Computed values

Task: estimate the EAM (force field) result for Ni3Pd in Imm2, orthorhombic.
Answer: minimum optical phonon frequency ω_min at the Γ point (imaginary modes negative) 97.85 1/cm

Task: estimate the PBEsol result for Ti4NiAg in P4/mmm, tetragonal.
Answer: minimum optical phonon frequency ω_min at the Γ point (imaginary modes negative) 96.37 1/cm

Q: What does PBEsol give for Ni4P2O9 in Pnma, orthorhombic (remark: doubtful)?
A: The minimum optical phonon frequency ω_min at the Γ point (imaginary modes negative) is -657.4 1/cm.

Q: What does r²SCAN give for Cu2MnGa in Fm-3m, cubic?
A: The minimum optical phonon frequency ω_min at the Γ point (imaginary modes negative) is 149.3 1/cm.

Q: What does optPBE-vdW give for LuNi2 in Fd-3m, cubic (same cell size and shape as ScNi2)?
A: The minimum optical phonon frequency ω_min at the Γ point (imaginary modes negative) is 126.5 1/cm.

Task: estimate the PET-OMat-S (machine-learned potential) result for Nb2CoZn in P4/mmm.
Answer: minimum optical phonon frequency ω_min at the Γ point (imaginary modes negative) 123.7 1/cm

Q: What does PBEsol give for Ba4Fe in Pm-3m?
A: The minimum optical phonon frequency ω_min at the Γ point (imaginary modes negative) is 37.57 1/cm.

Q: What does MACE-MPA-0 (machine-learned potential) give for CoPtPdSi3 in P4mm, tetragonal (remark: doubtful: it relaxed to a cell whose proportions differ from the given one's by over 8%)?
A: The minimum optical phonon frequency ω_min at the Γ point (imaginary modes negative) is -50.45 1/cm.